SrMnNiGe2 [I-4m2], neutral manganese vacancy, 25-atom cell, from the pure elements
functional: MACE-MPA-0 (machine-learned potential)
defect formation energy: 0.44 eV

SrNi3Si2 [P63/mmc], neutral Ni-on-Si antisite, 36-atom cell, from the pure elements
functional: MS-B86bl
remark: doubtful: it includes the strain energy of another functional's geometry
defect formation energy: 2.06 eV